Simulation summary

A scandium–gallium defect pair (ScSi–GaSi) in 4H-silicon carbide (P63mc) (4H polytype, charge -1, spin 1/2, on the hexagonal site of Si and the quasi-cubic site of Si, about Cs symmetry, nucleus: C with 4 Si at 1.87 to 1.90 Å, 2.82 Å from the atom with the most spin, mean of 2 alike) was studied in r²SCAN on HSE06 geometries (remark: in a test radical the isotropic part was over 25% off the all-electron value), where its A_iso(¹³C) equals 15.9 MHz and its dipolar ¹³C hyperfine coupling constant T (A∥ = a_iso + 2T) equals 6.30 MHz.
A substitutional technetium atom (TcC) in diamond (carbon) (charge +1, spin 1, about Td symmetry, nucleus: C with 4 C at 1.51 to 1.56 Å, 2.58 Å from the atom with the most spin, mean of 12 alike) was studied in HSE, where its A_iso(¹³C) equals 16.5 MHz, its dipolar ¹³C hyperfine coupling constant T (A∥ = a_iso + 2T) equals 2.00 MHz, its atomic spin population (Voronoi partitioning) equals 0.025 electrons, its spin-up minus spin-down s occupation in the atom's PAW sphere equals 0.005 electrons and its PAW-sphere p spin population of the atom equals 0.015 electrons.
Within PBEsol on HSE06 geometries, a carbon atom occupying an oxygen lattice site (CO) in hexagonal lanthanum oxide (charge 0, spin 1, on the O site with 6 La at a mean 2.73 Å, about C2h symmetry, nucleus: C with 6 La at 2.79 to 2.80 Å and 6 O at 3.13 to 3.20 Å, part of the defect and with the most spin) is found to have an A_iso(¹³C) of 25.3 MHz, a dipolar ¹³C hyperfine coupling constant T (A∥ = a_iso + 2T) of -28.4 MHz and an atomic spin population (Voronoi partitioning) of 1.530 electrons.
A tantalum–carbon defect pair (TaHf–CO) in m-hafnium oxide (charge +2, spin 1/2, on the O site with 3 Hf at a mean 2.08 Å, about C1 symmetry, nucleus: C with 1 O at 1.44 Å, 1 Ta at 2.05 Å and 1 Hf at 2.28 Å, part of the defect and with the most spin) was studied in r²SCAN on HSE06 geometries (remark: in a test radical the isotropic part was over 25% off the all-electron value), where its A_iso(¹³C) equals 151 MHz and its dipolar ¹³C hyperfine coupling constant T (A∥ = a_iso + 2T) equals 64.3 MHz.
Within HSE, C on O's site next to Ga on Al's site in α-Al2O3 (R-3c) (charge +1, spin 1/2, about C1 symmetry, nucleus: C with 1 O at 1.52 Å, 2 Al at 1.94 to 2.04 Å and 1 Ga at 2.01 Å, part of the defect and with the most spin) (remark: this charge is never the stable one) is found to have an A_iso(¹³C) of 62.8 MHz, a dipolar ¹³C hyperfine coupling constant T (A∥ = a_iso + 2T) of 68.4 MHz, an atomic spin population (Voronoi partitioning) of 0.664 electrons, a spin-up minus spin-down s occupation in the atom's PAW sphere of 0.022 electrons and a PAW-sphere p spin population of the atom of 0.366 electrons.
Within DD-PBE0 on HSE06 geometries, a carbon–carbon defect pair (CB–CB) in cubic BN (boron nitride) (F-43m) (charge -1, spin 1/2, about C1 symmetry, nucleus: C with 2 N at 1.43 to 1.44 Å and 1 C at 1.45 Å, part of the defect and with the most spin) (remark: this charge is never the stable one) is found to have an A_iso(¹³C) of 631 MHz, a dipolar ¹³C hyperfine coupling constant T (A∥ = a_iso + 2T) of 53.2 MHz and an atomic spin population (Voronoi partitioning) of 0.508 electrons.